Calculated properties

Task: estimate the PBEsol+DMFT result for a neutral Ru-on-Y antisite in YRuPO (P4/nmm) (32-atom cell).
Answer: highest long-lived on-site d-electron moment in the paramagnetic (PM) phase 0.597 Bohr magnetons and largest instantaneous d-shell magnetic moment 1.771 Bohr magnetons